Calculated properties

Task: estimate the WC result for Pt substituting for Rh in HfRhNi4 (space group F-43m) (1 in 4).
Answer: N(E) within ~0.4 eV of EF 1.337 states/eV per atom

Q: What does GAM give for trigonal CsInVCl6 (space group P312, trigonal) (remark: not the ground state)?
A: The calculated largest gap near EF is 1.052 eV and the calculated energy gap between occupied and unoccupied states is 1.052 eV.

Q: What does HSE06 hybrid DFT give for the (010) surface of InGaSb2 (space group Pmn21) (18.0 Å film)?
A: The calculated energy gap is 0.83 eV.
Measurements on bulk Ga0.5In0.5Sb (alloy, F-43m) find a band gap of 0.34 eV.

Q: What does r2SCAN meta-GGA give for Sn substituting for Pb in K2Pb2O3 (space group I213) (1 in 8)?
A: The calculated largest gap near EF is 1.845 eV and the calculated energy gap between occupied and unoccupied states is 1.845 eV.

Q: What does rVV10 give for a gallium-on-sulfur substitution (site 2 of 3) in monoclinic hafnium trisulphide (space group P21/m, monoclinic) (1 in 24)?
A: The substitution energy E_sub is 0.91 eV.

Task: estimate the DFT (PBEsol) result for a neutral iridium vacancy defect (site 1 of 2) in orthorhombic Ir3B2 (space group Fdd2, orthorhombic) (30-atom cell).
Answer: N(E) within ~0.4 eV of EF 0.539 states/eV per atom

Task: estimate the MACE-MPA-0 (machine-learned potential) result for the (11-20) surface plane of epsilon-tungsten hemicarbide (10.4 Å film).
Answer: specific surface energy 3.78 J m-2

Task: estimate the HSE06 hybrid DFT result for a neutral molybdenum antisite on the tantalum site (next to 10 Mo and 4 Ta) in tetragonal Ta3Mo5 (space group I4mm, tetragonal) (32-atom cell).
Answer: N(E) within ~0.4 eV of EF 0.417 states/eV per atom

Task: estimate the r2SCAN meta-GGA result for the (110) surface of Zr3Au (space group P4/mmm) (6.8 Å film).
Answer: average nearest-neighbour interatomic distance 2.950 Å, separation of the film's two opposite outermost atomic planes 4.540 Å and shortest interatomic distance 2.879 Å

Q: What does DFT-LDA give for tetragonal TiMo2Ga2 (space group P4/mbm, tetragonal)?
A: The N(E) within ~0.2 eV of EF is 0.415 states/eV per atom.

Task: estimate the PET-MAD-S 1.6 (machine-learned potential) result for trigonal Ba6Pt2Au (space group P-31m, trigonal).
Answer: Hill shear modulus 8.17 GPa, Young's modulus (Voigt–Reuss–Hill average) 21.49 GPa, elastic tensor component C11 33.67 GPa, elastic tensor component C12 14.32 GPa, elastic tensor component C13 12.40 GPa and elastic tensor component C33 30.01 GPa

Q: What does r2SCAN meta-GGA give for monoclinic ordered ZnS0.375Se0.5Te0.125 (space group Pm, monoclinic)?
A: The length of lattice vector a is 6.870 Å, the b is 3.971 Å and the lattice parameter c is 13.03 Å.

Task: estimate the r2SCAN meta-GGA result for a neutral H interstitial in FeCr2O4 (space group Cmcm) (42-atom cell).
Answer: N(E) within ~0.4 eV of EF 0.241 states/eV per atom, spin polarisation in the vicinity of the Fermi level 5.12 %, net spin magnetic moment per cell 0.445 μ_B and largest single-site spin moment (m_max) 3.535 μ_B

Task: estimate the DFT (PBEsol) result for an oxygen-on-nitrogen substitution (site 5 of 8) in monoclinic YSc4In3N8 (space group Pm, monoclinic) (1 in 16).
Answer: substitution energy E_sub -2.45 eV

Task: estimate the HSE06 hybrid DFT result for Sc3InO2 (space group Pmmn).
Answer: N(E) within ~0.4 eV of EF 0.235 states/eV per atom

Q: What does DFT (PBEsol) give for a nickel-on-gold substitution in rhombohedral UAu2Sn (space group R-3m, rhombohedral) (1 in 16)?
A: The length of lattice vector a is 4.886 Å, the lattice parameter c is 11.94 Å, the average bond length at the dopant site (8 nearest neighbors) is 2.886 Å and the change in average atomic volume is -1.272 %.

Task: estimate the HSE12s result for the (100) surface plane of orthorhombic LaAuAl (space group Imm2, orthorhombic) (4.6 Å film).
Answer: N(E) within ~0.2 eV of EF 0.695 states/eV per atom

Task: estimate the r2SCAN meta-GGA result for the (100) surface plane of tetragonal Ca4Zn3In (space group I4/mmm, tetragonal) (10.4 Å film).
Answer: E_vac − EF 3.17 eV

Task: estimate the r2SCAN meta-GGA result for the (010) surface plane of monoclinic La3RuSn (space group P21/m, monoclinic) (3.6 Å film).
Answer: E_vac − EF 2.23 eV

Q: What does PET-MAD-S 1.6 (machine-learned potential) give for neutral interstitial phosphorus in rhombohedral Y8ZnP3Te4 (space group R-3m, rhombohedral) (32-atom cell, from the pure elements)?
A: The E_f is -1.22 eV.

Task: estimate the DFT-LDA result for a calcium-on-silver substitution in 3R-silver indium oxide (1 in 7) (remark: doubtful: it includes the strain energy of another functional's geometry).
Answer: substitution energy E_sub -3.71 eV

Q: What does evGW0@r2SCAN give for an atomically thin sheet of monoclinic PtS2Cl2 (space group C2/m, monoclinic) (2 layers)?
A: The calculated energy gap is 2.12 eV.

Task: estimate the r2SCAN+rVV10 result for a neutral silver antisite on the nickel site (next to 6 Te) in trigonal Ni2AgTe3 (space group P-3m1, trigonal) (36-atom cell).
Answer: N(E) within ~0.4 eV of EF 0.317 states/eV per atom

Task: estimate the PET-MAD-S 1.6 (machine-learned potential) result for orthorhombic Ge3Se2S (space group Amm2, orthorhombic) (remark: doubtful: it includes the strain energy of another functional's geometry).
Answer: alloy formation enthalpy from the Amm2 parent compounds GeS and GeSe 6.860 meV atom⁻¹